DFT results

At the r2SCAN level, the titanium molybdenum boride TiMoB2 (Amm2) shows a volume of 10.2 Å3/atom.
At the r²SCAN+rVV10 level, the Ca5HP3 (0001) surface (P63/mcm) shows an ionization energy of 2.86 eV.